Relaxed structures from a DFT study of interstitial H near the interface of ZrO2/SiO2 on Si(001)

They can include metastable forms and reference structures, such as a clean host or a free molecule. Learned potentials proposed many of the starting structures, and made any amorphous part.

A periodic cell (H5O130Si122Zr33, charge +1), relaxed in r2SCAN:
290
Lattice="10.8885 0 0 0 10.8885 0 1.0815 -0.3679 38.1182" pbc="T T T"
O 2.863 2.722 0.125
O 8.331 8.097 0.208
Si 4.039 3.851 0.291
Si 9.465 9.261 0.311
Si 1.606 1.723 0.431
Si 2.008 7.036 0.413
Si 4.108 9.367 0.42
Si 7.213 6.958 0.528
Si 7.525 1.793 0.588
Si 9.197 3.573 0.616
Si 2.844 0.042 1.619
Si 0.256 8.145 1.575
Si 8.493 0.02 1.744
Si 5.686 2.781 1.659
Si 3.047 5.454 1.742
Si 8.33 5.377 1.818
Si 5.644 8.192 1.756
Si 0.12 2.763 1.863
Si 4.287 1.375 2.983
Si 9.801 6.79 3.022
Si 1.55 9.533 3.017
Si 1.577 4.153 3.088
Si 4.361 6.801 3.146
Si 7.043 9.57 3.066
Si 9.804 1.297 3.211
Si 6.942 4.099 3.172
Si 5.646 0.032 4.398
Si 2.949 2.737 4.388
Si 2.934 8.191 4.402
Si 8.421 8.169 4.386
Si 8.369 2.708 4.455
Si 0.237 5.491 4.46
Si 5.669 5.469 4.549
Si 0.28 10.842 4.509
Si 1.63 1.377 5.805
Si 7.002 1.367 5.796
Si 4.273 4.084 5.814
Si 9.754 4.095 5.791
Si 7.079 6.84 5.822
Si 1.591 6.85 5.798
Si 4.306 9.547 5.779
Si 9.756 9.503 5.808
Si 8.387 0.005 7.127
Si 0.239 2.737 7.147
Si 2.937 5.48 7.148
Si 2.976 0.025 7.176
Si 5.661 2.738 7.152
Si 8.419 5.458 7.18
Si 0.23 8.169 7.177
Si 5.687 8.2 7.152
Si 4.341 1.388 8.539
Si 9.742 1.371 8.49
Si 1.589 4.126 8.505
Si 7.024 4.092 8.512
Si 4.321 6.819 8.507
Si 1.595 9.538 8.515
Si 7.055 9.556 8.518
Si 9.771 6.819 8.552
Si 11.085 -0.006 9.844
Si 2.985 2.799 9.85
Si 5.726 0.037 9.882
Si 8.376 2.721 9.866
Si 5.678 5.46 9.877
Si 11.13 5.459 9.898
Si 2.98 8.193 9.872
Si 8.397 8.191 9.894
Si 1.591 1.398 11.086
Si 9.714 4.103 11.206
Si 1.616 6.836 11.235
Si 7.02 6.83 11.24
Si 4.387 9.549 11.211
Si 7.057 1.374 11.301
Si 4.348 4.12 11.288
Si 9.736 9.554 11.283
Si 3.006 0.109 12.409
Si 11.091 2.679 12.444
Si 2.999 5.531 12.622
Si 8.379 5.482 12.591
Si 5.715 8.198 12.649
Si 11.144 8.195 12.593
Si 8.363 -0.018 12.713
Si 5.712 2.747 12.674
Si 1.559 4.061 13.726
Si 1.708 9.633 13.75
Si 4.313 1.334 13.948
Si 9.816 1.355 13.942
Si 7.057 4.137 14.043
Si 9.769 6.841 13.953
Si 4.291 6.93 14.068
Si 7.036 9.505 14.172
Si 2.657 2.54 15.08
Si 10.975 5.209 15.091
Si 0.596 0.218 15.157
Si 8.771 2.997 15.217
Si 3.32 8.795 15.221
Si 5.901 5.781 15.321
Si 5.129 10.422 15.256
Si 8.275 7.875 15.479
O 1.606 1.414 15.646
O 9.883 4.115 15.715
O 7.098 6.789 15.795
H 0.874 5.839 16.176
O 3.1 3.381 16.408
O 11.207 10.257 16.542
O 8.226 2.234 16.562
H 5.395 -0.04 16.661
O 5.189 5.393 16.74
O 2.528 8.679 16.692
O 8.935 8.134 16.98
Si 1.308 9.391 17.506
Si 2.644 3.438 17.953
O 6.53 3.549 18.01
O 10.07 5.969 18.046
Si 7.945 2.758 18.061
O 1.131 4.049 18.102
Si 5.373 4.665 18.152
Si 9.831 7.561 18.208
O 11.274 8.281 18.233
O 9.295 3.537 18.543
O 2.712 1.948 18.555
O 3.881 4.242 18.665
Si 10.568 4.554 18.67
O 1.956 10.318 18.663
O 7.637 1.548 19.059
O 5.989 5.627 19.316
Si 2.091 0.806 19.484
O 9.091 7.84 19.664
O 0.617 1.373 19.933
O 6.805 10.151 19.998
O 10.802 4.781 20.257
Si 7.638 0.624 20.363
O 9.219 0.333 20.681
O 2.984 0.567 20.811
Si 6.436 5.275 20.827
Si 10.527 1.115 21.171
O 7.867 4.614 21.158
Zr 6.028 8.837 21.223
Si 9.257 8.087 21.254
O 5.316 4.254 21.493
O 6.376 6.731 21.536
O 7.067 1.279 21.715
O 3.248 5.827 21.719
O 10.37 9.099 21.706
Zr 9.808 4.55 21.881
O 10.128 2.467 22.048
O 4.151 8.308 21.982
O 7.886 8.627 22.043
O 9.409 6.679 22.106
O 2.947 3.163 22.23
Si 3.9 4.449 22.246
O 1.56 7.765 22.243
O 11.391 0.408 22.386
Si 3.025 7.246 22.455
O 5.561 10.226 22.571
Zr 2.852 1.046 22.738
H 6.07 3.325 22.707
O 11.375 4.899 23.248
Zr 0.686 9.263 23.256
Zr 7.65 6.77 23.364
O 2.592 10.025 23.532
Zr 6.532 0.901 23.627
O 6.06 2.881 23.578
O 3.896 4.68 23.9
O 6.533 5.239 23.927
O 1.59 1.97 23.965
O 8.911 4.867 23.972
Zr 10.45 1.625 24.133
O 3.356 7.268 24.131
O 5.919 7.712 24.135
Zr 4.51 9.258 24.09
O 4.339 1.099 24.217
O 8.464 1.896 24.182
Zr 1.918 3.935 24.317
O 11.457 7.844 24.8
O 10.648 10.632 24.815
Zr 10.421 5.995 24.914
O 8.756 7.446 24.911
Zr 7.491 3.629 24.975
O 6.18 10.157 25.002
Zr 5.061 6.059 25.077
O 10.966 3.233 25.416
O 1.422 5.543 25.646
O 6.557 1.674 25.727
O 5.608 4.151 25.988
O 3.626 9.059 26.048
Zr 4.629 2.372 26.07
O 2.744 3.088 26.05
Zr 2.151 7.414 26.12
O 6.67 6.331 26.487
O 8.582 9.735 26.629
O 3.788 6.196 26.663
O 9.767 5.992 26.782
O 1.544 0.805 26.923
Zr 8.266 7.573 26.933
Zr 10.469 10.423 26.897
Zr 6.734 10.616 26.863
O 7.958 3.709 26.989
O 9.964 1.478 27.102
O 1.21 9.117 27.098
O 4.676 0.666 27.327
Zr 0.939 2.761 27.278
Zr 2.94 10.41 27.364
O 6.466 8.779 27.749
Zr 6.48 4.83 27.937
O 4.988 3.26 28.203
O 1.861 6.935 28.224
O 7.289 1.046 28.333
O 9.864 7.916 28.271
O 10.375 3.905 28.365
Zr 8.85 2.471 28.491
O 2.275 3.785 28.471
Zr 3.246 5.556 28.648
O 7.94 6.133 28.705
Zr 9.876 5.827 28.977
O 5.171 6.246 29.034
O 10.566 10.37 29.006
Zr 11.586 8.496 29.211
O 2.697 9.627 29.198
Zr 5.653 1.756 29.397
O 0.901 1.856 29.485
O 7.244 3.423 29.547
Zr 5.81 8.177 29.58
O 5.433 10.442 29.826
O 3.706 1.437 29.972
O 11.036 6.876 30.324
O 9.225 1.875 30.421
Zr 2.339 2.926 30.37
O 2.93 5.06 30.548
O 7.409 8.128 30.606
Zr 10.838 0.494 30.772
Zr 3.685 10.332 30.794
O 9.502 4.647 30.941
O 4.465 8.432 31.101
O 11.626 9.348 31.106
O 5.782 2.5 31.395
Zr 7.885 3.233 31.575
O 1.926 0.835 31.776
O 1.013 3.662 31.809
Si 10.545 4.472 32.159
Si 7.683 8.367 32.185
O 3.452 3.313 32.281
O 7.04 4.926 32.265
Zr 11.127 7.851 32.413
O 9.829 0.125 32.483
O 2.398 7.178 32.456
O 9.133 7.8 32.486
O 7.428 9.925 32.505
Si 4.799 2.55 32.7
Zr 2.491 5.143 32.68
O 7.724 1.68 32.788
O 11.204 5.772 32.84
O 3.145 9.793 32.9
O 4.242 1.033 32.991
O 6.471 7.563 32.999
Si 8.352 0.237 33.123
Si 2.697 0.445 33.177
O 4.712 5.893 33.2
Zr 4.054 7.913 33.223
O 9.736 3.551 33.258
Si 6.361 5.904 33.326
O 5.423 3.247 34.027
O 11.178 8.726 34.18
O 1.901 0.759 34.502
O 2.397 5.179 34.637
O 8.209 0.056 34.739
O 7.185 5.791 34.721
Si 9.96 3.412 34.925
O 3.374 7.579 35.05
O 11.486 2.853 35.254
O 8.751 2.493 35.437
O 3.465 2.514 35.492
O 9.634 4.893 35.468
O 9.235 7.451 35.455
Si 1.935 1.933 35.641
Si 5.091 2.771 35.577
Si 10.723 8.129 35.61
O 6.17 1.542 35.739
Si 8.48 6.032 35.692
Si 2.395 6.417 35.685
Si 7.785 1.225 35.775
O 11.782 6.953 35.947
O 5.422 3.804 36.791
O 10.8 9.222 36.827
O 1.862 1.245 37.1
O 2.836 5.853 37.134
O 7.867 5.963 37.188
O 8.164 0.763 37.26
H 5.833 9.561 37.318
H 10.752 3.626 37.399
O 4.108 7.858 38.058

A periodic cell (H5O130Si122Zr33, net moment 1 μB), relaxed in r2SCAN:
290
Lattice="10.8885 0 0 0 10.8885 0 1.0815 -0.3679 38.1182" pbc="T T T"
O 2.859 2.746 0.217
Si 4.042 3.869 0.293
O 8.322 8.127 0.276
Si 9.468 9.278 0.283
Si 1.596 1.742 0.434
Si 2.009 7.043 0.38
Si 4.112 9.392 0.425
Si 7.207 6.974 0.516
Si 7.524 1.807 0.567
Si 9.199 3.591 0.614
Si 2.838 0.059 1.633
Si 0.255 8.152 1.569
Si 8.492 0.036 1.741
Si 5.689 2.791 1.671
Si 3.038 5.472 1.749
Si 8.322 5.387 1.823
Si 5.639 8.206 1.767
Si 0.105 2.774 1.883
Si 4.283 1.388 2.987
Si 9.795 6.802 3.014
Si 1.54 9.54 3.015
Si 1.57 4.166 3.087
Si 4.348 6.817 3.148
Si 7.042 9.584 3.062
Si 9.788 1.307 3.219
Si 6.936 4.111 3.178
Si 5.638 0.04 4.408
Si 2.939 2.746 4.4
Si 2.919 8.202 4.415
Si 8.412 8.176 4.393
Si 0.266 -0.043 4.516
Si 8.356 2.718 4.473
Si 0.222 5.498 4.467
Si 5.652 5.476 4.557
Si 1.613 1.381 5.808
Si 6.988 1.372 5.806
Si 4.259 4.091 5.822
Si 9.742 4.103 5.8
Si 7.064 6.846 5.823
Si 1.575 6.855 5.804
Si 9.743 9.508 5.815
Si 4.294 9.556 5.784
Si 8.37 0.006 7.142
Si 2.958 0.029 7.188
Si 0.222 2.738 7.161
Si 5.643 2.741 7.168
Si 2.918 5.482 7.163
Si 8.399 5.461 7.192
Si 0.212 8.17 7.191
Si 5.669 8.201 7.165
Si 4.32 1.39 8.549
Si 9.722 1.373 8.501
Si 1.569 4.126 8.516
Si 7.004 4.095 8.523
Si 4.302 6.82 8.517
Si 1.577 9.54 8.523
Si 7.035 9.556 8.528
Si 9.749 6.82 8.562
Si 5.701 0.035 9.899
Si 11.062 -0.009 9.862
Si 8.351 2.719 9.885
Si 2.961 2.797 9.868
Si 5.655 5.458 9.896
Si 11.104 5.455 9.914
Si 2.957 8.192 9.888
Si 8.372 8.187 9.911
Si 1.568 1.393 11.099
Si 9.686 4.101 11.221
Si 1.591 6.832 11.244
Si 4.364 9.543 11.226
Si 7.029 1.369 11.316
Si 4.323 4.116 11.303
Si 6.995 6.828 11.256
Si 9.709 9.549 11.295
Si 2.979 0.102 12.433
Si 11.063 2.67 12.464
Si 2.969 5.527 12.639
Si 8.346 5.474 12.621
Si 11.113 8.184 12.611
Si 8.33 -0.029 12.731
Si 5.683 2.741 12.697
Si 5.686 8.191 12.675
Si 1.526 4.06 13.735
Si 1.679 9.619 13.759
Si 9.786 1.339 13.949
Si 4.282 1.326 13.97
Si 9.739 6.833 13.971
Si 7.017 4.131 14.066
Si 4.256 6.925 14.084
Si 7.004 9.496 14.195
Si 2.619 2.541 15.103
Si 10.948 5.202 15.12
Si 0.559 0.192 15.185
Si 8.732 2.975 15.236
Si 3.278 8.784 15.253
Si 5.097 10.418 15.285
Si 5.848 5.767 15.371
Si 8.247 7.863 15.513
O 1.565 1.402 15.618
O 9.852 4.096 15.685
O 7.063 6.777 15.771
H 0.856 5.832 16.192
O 3.038 3.387 16.412
O 8.181 2.194 16.545
O 11.181 10.227 16.549
H 5.378 -0.039 16.683
O 2.474 8.648 16.691
O 5.12 5.415 16.77
O 8.902 8.12 16.987
Si 1.267 9.36 17.551
O 6.477 3.549 17.905
Si 2.573 3.418 17.977
O 10.006 5.93 17.997
Si 7.868 2.725 18.059
O 1.06 4.033 18.072
Si 5.324 4.651 18.187
Si 9.775 7.516 18.245
O 11.224 8.236 18.224
O 2.62 1.91 18.51
O 9.234 3.494 18.504
O 3.827 4.207 18.66
Si 10.496 4.527 18.688
O 1.939 10.29 18.667
O 7.487 1.497 18.994
O 5.956 5.578 19.335
Si 2.049 0.786 19.514
O 9.018 7.78 19.66
O 11.449 1.294 19.928
O 6.661 10.109 20.028
O 10.741 4.776 20.243
Si 7.549 0.559 20.31
O 9.144 0.269 20.511
O 2.984 0.594 20.795
Si 6.403 5.233 20.87
Si 10.41 1.045 21.131
O 7.856 4.573 21.083
Si 9.218 8.047 21.265
Zr 5.948 8.88 21.419
O 5.309 4.187 21.49
O 6.395 6.706 21.548
O 10.417 8.996 21.588
O 7.078 1.265 21.667
O 3.265 5.771 21.715
O 4.092 8.236 21.74
Zr 9.736 4.488 21.893
O 10.033 2.425 21.953
O 9.359 6.637 22.107
O 7.891 8.64 22.078
O 2.862 3.166 22.16
Si 3.904 4.383 22.239
O 1.541 7.661 22.242
O 11.132 0.306 22.387
Si 3.039 7.21 22.408
Zr 3.128 1.022 22.745
O 5.299 10.366 22.654
O 11.332 4.82 23.209
Zr 0.709 9.215 23.196
Zr 7.609 6.745 23.387
O 2.602 9.963 23.35
H 6.593 2.921 23.521
Zr 6.596 1.019 23.589
O 1.669 1.826 23.848
O 4.69 1.865 23.753
O 3.88 4.613 23.893
O 6.496 5.168 23.92
O 8.887 4.867 23.956
Zr 10.492 1.513 24.08
O 3.391 7.255 24.077
O 5.901 7.738 24.068
O 8.528 1.846 24.22
Zr 1.898 3.833 24.238
Zr 4.443 9.308 24.318
Zr 10.445 6.01 24.831
O 11.487 7.824 24.781
O 8.763 7.47 24.883
O 10.741 10.573 24.854
Zr 7.516 3.628 25.024
O 6.235 10.217 24.978
Zr 5.036 6.006 25.058
O 3.7 0.233 25.321
O 11.015 3.101 25.35
O 1.398 5.47 25.569
O 6.574 1.699 25.702
Zr 4.549 2.21 25.859
O 2.719 3.046 26.023
O 5.597 4.06 25.99
Zr 2.147 7.305 26.151
O 3.745 8.702 26.206
O 6.677 6.342 26.449
O 3.759 6 26.631
O 8.632 9.762 26.614
O 9.783 5.984 26.71
Zr 6.847 -0.193 26.839
Zr 8.305 7.6 26.893
Zr 10.546 10.41 26.923
O 1.305 9.114 27.049
O 1.5 0.784 27.075
O 7.96 3.709 27.053
Zr 3.06 10.439 27.108
O 9.949 1.457 27.155
Zr 0.949 2.736 27.246
O 4.741 0.885 27.53
O 6.511 8.863 27.719
Zr 6.506 4.89 27.948
O 1.864 6.826 28.207
O 9.989 7.942 28.154
O 10.4 3.925 28.346
O 7.295 1.098 28.367
Zr 8.879 2.494 28.522
O 4.908 3.641 28.536
O 2.249 3.745 28.487
Zr 3.371 5.454 28.632
O 8.025 6.172 28.67
Zr 9.961 5.87 28.887
O 5.198 6.394 29.003
O 10.62 10.328 29.048
O 2.829 9.593 29.087
Zr 0.848 8.509 29.158
Zr 5.608 1.856 29.346
Zr 5.79 8.315 29.541
O 0.866 1.875 29.573
O 7.278 3.45 29.577
O 5.417 10.487 29.873
O 3.715 1.489 30.066
O 11.04 6.961 30.315
Zr 2.335 2.946 30.384
O 9.223 1.859 30.471
O 2.891 5.101 30.553
O 7.397 8.187 30.577
Zr 3.615 10.342 30.727
Zr 10.863 0.489 30.773
O 9.538 4.647 30.949
O 4.474 8.469 31.14
O 0.942 9.375 31.084
O 5.832 2.489 31.441
Zr 7.907 3.231 31.56
O 1.943 0.878 31.829
O 1.047 3.692 31.879
Si 7.694 8.413 32.144
Si 10.569 4.509 32.169
O 3.501 3.377 32.284
O 7.08 4.94 32.286
Zr 11.153 7.894 32.331
O 9.859 0.071 32.503
O 2.414 7.221 32.468
O 9.158 7.878 32.454
O 7.422 9.96 32.52
Zr 2.513 5.186 32.643
Si 4.828 2.592 32.712
O 11.212 5.83 32.832
O 7.798 1.718 32.868
O 3.192 9.842 32.94
O 6.513 7.589 32.991
Si 8.383 0.244 33.125
O 4.256 1.123 33.136
Si 2.739 0.484 33.201
O 4.739 5.932 33.2
Zr 4.085 7.966 33.172
O 9.777 3.6 33.303
Si 6.384 5.937 33.305
O 5.441 3.31 34.055
O 11.214 8.721 34.167
O 1.923 0.787 34.536
O 2.401 5.198 34.636
O 7.196 5.824 34.729
O 8.24 0.057 34.76
Si 9.987 3.443 34.938
O 3.408 7.614 35.063
O 11.506 2.89 35.322
O 8.801 2.508 35.498
O 9.644 4.907 35.536
O 9.261 7.467 35.489
Si 1.955 1.964 35.646
O 3.487 2.548 35.579
Si 5.112 2.801 35.568
Si 2.429 6.45 35.644
Si 10.76 8.134 35.576
Si 8.491 6.054 35.678
Si 7.81 1.245 35.754
O 6.198 1.582 35.765
O 11.821 6.988 36.004
O 5.436 3.815 36.825
O 10.797 9.234 36.823
O 1.864 1.271 37.126
O 2.867 5.865 37.12
O 7.863 5.998 37.192
O 8.153 0.77 37.267
H 5.842 9.591 37.334
H 10.797 3.671 37.428
O 4.11 7.884 38.098

A periodic cell (H5O130Si122Zr33, net moment 1 μB), relaxed in r2SCAN:
290
Lattice="10.8885 0 0 0 10.8885 0 1.0815 -0.3679 38.1182" pbc="T T T"
O 2.879 2.734 0.174
O 8.34 8.116 0.235
Si 4.056 3.862 0.319
Si 9.482 9.274 0.309
Si 1.617 1.736 0.448
Si 2.018 7.041 0.411
Si 4.118 9.379 0.43
Si 7.223 6.973 0.531
Si 7.537 1.803 0.588
Si 9.207 3.583 0.626
Si 2.851 0.05 1.629
Si 0.264 8.149 1.574
Si 8.503 0.028 1.744
Si 5.7 2.784 1.673
Si 8.334 5.385 1.822
Si 3.051 5.465 1.753
Si 5.651 8.2 1.764
Si 0.125 2.769 1.878
Si 4.295 1.378 2.99
Si 9.807 6.796 3.022
Si 1.555 9.534 3.019
Si 1.582 4.161 3.095
Si 7.052 9.578 3.067
Si 9.807 1.301 3.217
Si 6.951 4.105 3.18
Si 4.366 6.81 3.152
Si 5.65 0.031 4.402
Si 2.951 2.738 4.391
Si 2.935 8.194 4.406
Si 8.424 8.17 4.385
Si 8.372 2.71 4.461
Si 0.237 5.493 4.462
Si 0.281 10.841 4.51
Si 5.669 5.47 4.551
Si 1.63 1.375 5.803
Si 7.003 1.367 5.797
Si 4.273 4.083 5.814
Si 9.755 4.095 5.793
Si 7.08 6.84 5.82
Si 1.591 6.851 5.799
Si 4.307 9.547 5.78
Si 9.757 9.502 5.807
Si 8.385 0 7.124
Si 0.236 2.731 7.145
Si 5.658 2.734 7.15
Si 2.933 5.476 7.145
Si 2.973 0.021 7.174
Si 8.414 5.454 7.177
Si 0.226 8.164 7.175
Si 5.684 8.194 7.15
Si 4.336 1.383 8.534
Si 9.738 1.365 8.486
Si 1.584 4.12 8.499
Si 7.018 4.087 8.508
Si 4.316 6.812 8.504
Si 9.766 6.813 8.547
Si 1.591 9.532 8.511
Si 7.052 9.55 8.512
Si 11.077 -0.017 9.838
Si 2.978 2.792 9.842
Si 5.718 0.027 9.873
Si 8.366 2.711 9.859
Si 11.12 5.448 9.889
Si 5.67 5.45 9.873
Si 2.972 8.182 9.866
Si 8.388 8.18 9.887
Si 1.585 1.388 11.073
Si 9.702 4.093 11.196
Si 1.606 6.821 11.225
Si 7.011 6.819 11.234
Si 4.381 9.537 11.201
Si 7.044 1.362 11.292
Si 4.338 4.109 11.282
Si 9.726 9.54 11.273
Si 2.999 0.097 12.393
Si 11.079 2.665 12.425
Si 2.983 5.515 12.613
Si 8.363 5.465 12.585
Si 5.701 8.182 12.643
Si 11.13 8.176 12.581
Si 8.346 -0.036 12.698
Si 5.697 2.732 12.666
Si 1.543 4.041 13.712
Si 1.698 9.617 13.723
Si 4.298 1.317 13.939
Si 9.8 1.339 13.913
Si 9.756 6.821 13.943
Si 7.036 4.12 14.036
Si 4.272 6.915 14.058
Si 7.023 9.489 14.163
Si 0.57 0.19 15.123
Si 2.632 2.514 15.067
Si 10.961 5.186 15.081
Si 8.751 2.969 15.197
Si 3.302 8.784 15.205
Si 5.116 10.407 15.245
Si 5.87 5.757 15.319
Si 8.255 7.849 15.464
O 1.581 1.382 15.621
O 9.868 4.085 15.681
O 7.071 6.77 15.762
H 0.868 5.813 16.159
O 3.069 3.36 16.387
O 8.207 2.187 16.523
O 11.156 10.204 16.481
H 5.38 -0.056 16.65
O 5.157 5.384 16.737
O 2.503 8.673 16.665
O 8.908 8.09 16.96
Si 1.254 9.355 17.469
Si 2.609 3.407 17.937
O 6.505 3.513 17.932
Si 7.912 2.71 18.028
O 10.045 5.901 17.986
O 1.102 4.025 18.078
Si 5.353 4.625 18.14
Si 9.809 7.488 18.178
O 11.25 8.211 18.169
O 2.639 1.908 18.509
O 9.266 3.483 18.497
O 3.861 4.191 18.642
O 1.849 10.303 18.622
Si 10.531 4.503 18.663
O 7.585 1.502 19.011
O 5.983 5.565 19.305
Si 2.001 0.785 19.455
O 9.081 7.729 19.628
O 11.435 1.369 19.936
O 6.786 10.102 19.933
O 10.751 4.728 20.24
Si 7.573 0.587 20.332
O 9.154 0.316 20.666
O 2.916 0.526 20.75
Si 6.413 5.21 20.831
O 7.848 4.559 21.143
Si 10.453 1.092 21.18
Si 9.279 8.001 21.218
Zr 6.042 8.742 21.151
O 5.275 4.198 21.466
O 6.332 6.657 21.542
O 10.386 9.051 21.588
O 6.982 1.279 21.654
O 3.274 5.839 21.683
Zr 9.785 4.518 21.909
O 4.125 8.347 21.936
O 7.91 8.516 21.972
O 10.055 2.435 22.068
O 9.436 6.623 22.116
Si 3.879 4.449 22.249
O 1.538 7.729 22.211
O 2.91 3.166 22.253
O 11.31 0.379 22.382
Si 3.019 7.255 22.43
O 5.861 10.02 22.563
Zr 2.749 1.007 22.673
H 6.019 3.258 22.673
O 11.354 4.847 23.244
Zr 11.509 9.215 23.221
Zr 7.626 6.761 23.377
O 2.481 9.977 23.487
Zr 6.504 0.868 23.589
O 5.99 2.846 23.557
O 4.385 0.743 23.786
O 3.874 4.72 23.887
O 6.491 5.229 23.945
O 1.552 1.939 23.98
O 8.867 4.818 23.983
Zr 4.496 9.33 23.995
O 3.346 7.288 24.093
O 5.916 7.708 24.139
Zr 10.404 1.633 24.172
O 8.392 1.859 24.25
Zr 1.935 3.905 24.321
O 11.413 7.811 24.763
O 10.599 10.633 24.812
Zr 10.406 5.933 24.919
O 8.751 7.415 24.909
Zr 7.362 3.609 24.986
O 6.17 10.166 25.034
Zr 5.035 6.094 25.091
O 10.954 3.268 25.428
O 1.431 5.555 25.621
O 6.35 1.703 25.734
O 3.629 9.082 25.946
O 2.731 3.108 26.054
O 5.543 4.212 26.067
Zr 2.124 7.454 26.072
Zr 4.596 2.397 26.506
O 6.671 6.37 26.523
O 8.584 9.727 26.641
O 3.764 6.281 26.677
O 9.779 6.012 26.8
Zr 6.737 -0.256 26.873
O 1.431 0.835 26.944
Zr 8.284 7.592 26.935
Zr 10.47 10.463 26.899
O 7.92 3.701 26.998
O 1.204 9.149 27.047
O 9.919 1.518 27.084
Zr 2.987 10.49 27.194
Zr 0.946 2.788 27.274
O 4.823 0.595 27.645
O 6.457 8.823 27.804
Zr 6.502 4.873 27.975
O 1.785 6.933 28.194
O 9.887 7.951 28.28
O 7.36 1.043 28.371
O 5.042 3.25 28.352
O 10.4 3.944 28.384
Zr 8.861 2.514 28.498
O 2.343 3.802 28.468
Zr 3.224 5.624 28.638
O 7.98 6.14 28.726
Zr 9.927 5.881 28.979
O 5.162 6.277 29.044
O 10.584 10.404 29.031
O 2.761 9.659 29.094
Zr 11.639 8.558 29.176
Zr 5.733 1.635 29.519
O 0.951 1.901 29.52
O 7.296 3.444 29.597
Zr 5.795 8.213 29.613
O 5.478 10.454 30.049
O 3.748 1.459 30.06
O 11.065 6.966 30.345
O 9.275 1.906 30.446
Zr 2.4 2.971 30.38
O 2.905 5.135 30.548
O 7.409 8.137 30.624
Zr 10.88 0.544 30.77
Zr 3.59 10.326 30.762
O 9.559 4.687 30.966
O 4.402 8.414 31.101
O 0.906 9.407 31.088
O 5.857 2.495 31.476
Zr 7.946 3.274 31.587
O 1.971 0.89 31.821
O 1.072 3.699 31.846
Si 10.603 4.517 32.178
Si 7.72 8.408 32.186
O 3.535 3.396 32.266
O 7.08 4.968 32.278
Zr 11.178 7.911 32.376
O 9.892 0.11 32.491
O 2.42 7.234 32.502
O 9.179 7.859 32.48
O 7.473 9.967 32.511
Si 4.846 2.609 32.746
Zr 2.535 5.198 32.674
O 7.83 1.724 32.827
O 11.248 5.83 32.846
O 3.206 9.856 32.929
O 6.512 7.611 33.022
Si 8.418 0.26 33.129
O 4.266 1.137 33.141
Si 2.75 0.503 33.213
O 4.746 5.946 33.2
Zr 4.091 7.972 33.223
O 9.796 3.602 33.289
Si 6.393 5.948 33.328
O 5.454 3.334 34.074
O 11.215 8.752 34.181
O 1.924 0.791 34.535
O 2.433 5.203 34.643
O 7.213 5.827 34.731
O 8.259 0.079 34.751
Si 10.002 3.449 34.945
O 3.417 7.61 35.069
O 11.523 2.895 35.299
O 8.801 2.522 35.467
O 9.662 4.922 35.507
O 9.267 7.478 35.471
O 3.496 2.552 35.551
Si 5.123 2.81 35.597
Si 10.761 8.151 35.599
O 6.21 1.584 35.745
Si 1.967 1.965 35.663
Si 8.507 6.063 35.696
Si 2.433 6.445 35.677
Si 7.823 1.255 35.769
O 11.82 6.984 35.965
O 5.452 3.822 36.836
O 10.82 9.238 36.834
O 1.88 1.267 37.124
O 2.861 5.866 37.135
O 7.88 5.994 37.193
O 8.179 0.782 37.264
H 5.845 9.577 37.333
H 10.778 3.644 37.42
O 4.118 7.871 38.08
